Q: What does a mean-field microkinetic model on rev-vdW-DF2 (worse than guessing on published processes) give for thermally activated ALD of Ir on the (211) face of iridium by dosing Ir(EtCp)(1,3-cyclohexadiene), then O2 and finally H2 in each cycle (doses: 10 Pa for 2 s then 100 Pa for 10 s then 100 Pa for 10 s, with 5 s purges, chd: 1,3-cyclohexadiene) (remark: this model missed its lab check; every site acts as a step edge in the model; the precursor already loosens a ligand as it lands; the model has no sink for the precursor's carbon, so any that stays limits growth; by-products leave only because the model's crowding weakens their binding; self-limited growth; growth that counts as self-limited may still rise with the dose)?
A: The net Ir growth per cycle (300 °C) is 0.37 atoms/nm².